DFT results

When Ni on Mg's site in MgO in Fm-3m (charge +1, spin 1/2, about D4h symmetry, nucleus: Mg with 6 O at 2.08 to 2.11 Å, 4.23 Å from the atom with the most spin, mean of 2 alike) is calculated with DD-PBE0 on HSE06 geometries (remark: the isotropic part lacks core polarization), the ²⁵Mg Fermi contact term a_iso is -1.75 MHz and the axial component b of the ²⁵Mg hyperfine tensor (A_∥ = A_iso + 2b) is -0.30 MHz.
When the Mg–Si complex (Mg_{Si}–Si_{N}) in β-Si3N4 in P6_3/m (charge 0, spin 1/2, on the N site with 3 Si at a mean 1.73 Å, about Cs symmetry, nucleus: Mg with 3 N at 2.12 to 2.18 Å and 1 Si at 2.45 Å, part of the defect, 2.53 Å from the atom with the most spin) is calculated with PBEsol on HSE06 geometries (remark: the isotropic part lacks core polarization), the ²⁵Mg Fermi contact term a_iso is 1.32 MHz and the axial component b of the ²⁵Mg hyperfine tensor (A_∥ = A_iso + 2b) is -3.21 MHz.
When the Fe–Mg complex (Fe_{Ga}–Mg_{Ga}) in β-Ga2O3 in C2/m (charge -1, spin 5/2, on the Ga site with 6 O at a mean 2.00 Å and the Ga site with 6 O at a mean 2.00 Å, about C1 symmetry, nucleus: Mg with 6 O at 2.00 to 2.14 Å, part of the defect, 3.01 Å from the atom with the most spin) is calculated with PBEsol on HSE06 geometries (remark: the isotropic part lacks core polarization), the ²⁵Mg Fermi contact term a_iso is -0.44 MHz and the axial component b of the ²⁵Mg hyperfine tensor (A_∥ = A_iso + 2b) is -0.18 MHz.
We ran DD-PBE0 on HSE06 geometries on the Mg–N complex (Mg_{Al}–N_{O}) in θ-Al2O3 (charge +1, spin 1/2, on the O site with 3 Al at a mean 1.83 Å and the Al site with 6 O at a mean 1.93 Å, about C1 symmetry, nucleus: Mg with 5 O at 1.94 to 2.08 Å, part of the defect, 2.75 Å from the atom with the most spin) (remark: the isotropic part lacks core polarization) and found that its ²⁵Mg Fermi contact term a_iso is 0.18 MHz and its axial component b of the ²⁵Mg hyperfine tensor (A_∥ = A_iso + 2b) is -0.33 MHz.
We ran r2SCAN on HSE06 geometries on Mg on Si's site in 3C-SiC in F-43m (3C polytype, charge -1, spin 1/2, about C3v symmetry, nucleus: Mg with 4 C at 2.06 to 2.20 Å, part of the defect, 2.2 Å from the atom with the most spin) (remark: the isotropic part lacks core polarization) and found that its ²⁵Mg Fermi contact term a_iso is 4.63 MHz and its axial component b of the ²⁵Mg hyperfine tensor (A_∥ = A_iso + 2b) is -3.15 MHz.
We ran HSE06 on the Mg–O complex (Mg_{B}–O_{N}) in h-BN in P6_3/mmc (at the measured lattice, charge -1, spin 1/2, about Cs symmetry, nucleus: Mg with 3 N at 1.92 to 2.29 Å and 1 O at 2.01 Å, part of the defect, 2.39 Å from the atom with the most spin) (remark: the isotropic part lacks core polarization) and found that its ²⁵Mg Fermi contact term a_iso is -49.9 MHz and its axial component b of the ²⁵Mg hyperfine tensor (A_∥ = A_iso + 2b) is -3.99 MHz.
We ran r2SCAN on HSE06 geometries on the Mg–S complex (Mg_{C}–S_{C}) in diamond (C) (charge -1, spin 1/2, about Cs symmetry, nucleus: Mg with 9 C at 1.80 to 2.34 Å and 1 S at 2.12 Å, part of the defect, 2.12 Å from the atom with the most spin) (remark: this charge is never the stable one; probably depends on the cell's size; the isotropic part lacks core polarization) and found that its ²⁵Mg Fermi contact term a_iso is 0.30 MHz and its axial component b of the ²⁵Mg hyperfine tensor (A_∥ = A_iso + 2b) is -0.10 MHz.
When Mg on Hf's site next to N on O's site in HfO2 in Pca21 (charge +2, spin 1/2, on the O site with 3 Hf at a mean 2.10 Å, about C1 symmetry, nucleus: Mg with 6 O at 1.93 to 2.36 Å and 1 N at 2.29 Å, part of the defect, 2.29 Å from the atom with the most spin) is calculated with HSE06 (remark: the electron may be partly the host's own; the isotropic part lacks core polarization), the ²⁵Mg Fermi contact term a_iso is 2.17 MHz and the axial component b of the ²⁵Mg hyperfine tensor (A_∥ = A_iso + 2b) is 0.18 MHz.